DFT results

[a fit to the RPA's screening (on r2SCAN's bands)] aluminum oxyhydroxide (AlO(OH)) (space group Pmn2₁, #31): reciprocal screening length = 1.52 Å⁻¹
[a fit to the RPA's screening (on r2SCAN's bands)] Na5SbS4I2 (space group Amm2): reciprocal screening length = 1.13 Å⁻¹